Simulation summary

We ran HISS on a neutral Zr antisite on the Ti site (Zr_Ti) (site 1 of 2) in Zr4Ti3N7 (P-1, no. 2) (periodic cell with 28 atoms) and found that its DOS near EF (about ±0.4 eV) is 0.300 states/eV per atom.
When the YbH2O2Cl (010) surface (P21/m, no. 11) (thickness t = 7.0 Å) is calculated with DFT-PBEsol (remark: doubtful: the average over energy may be far from the value at the Fermi level itself, and can even change the other way), the DOS near EF (about ±0.2 eV) is 2.959 states/eV per atom.
We ran CHGNet 0.3.0 (machine-learned potential) on lithium indium selenide (R-3m, no. 166) and found that its cell volume per atom is 22.0 Å³/atom.
When LiScAuAl (F-43m, no. 216) is calculated with vdW-DF-cx, the computed maximum gap around the Fermi energy is 0.389 eV and the computed E_gap (HOMO-LUMO) is 0.389 eV.